Computed values

| Compound | Symmetry | Functional | Remark | Mixing energy relative to CuHg₂BSe₄ and CuZn₂BSe₄ in the I4̄ structure [meV per atom] |
|---|---|---|---|---|
| Cu₂ZnHg₃B₂Se₈ | C2, #5 | DFT-r2SCAN | - | -1.267 |
| CuZnHgBSe₄ | C2, #5 | MACE-MPA-0 (machine-learned potential) | doubtful: the cell and its end members may not have kept one structure | -7.936 |